Compound	Symmetry	Theory	Ag-projected mean phonon frequency [cm^-1]	Ni-projected mean phonon frequency [cm^-1]	Co-projected mean phonon frequency [cm^-1]	F-projected mean phonon frequency [cm^-1]
Ag1 Co1 F8 Ni2	Cmmm	r2SCAN+U	147	222	232	282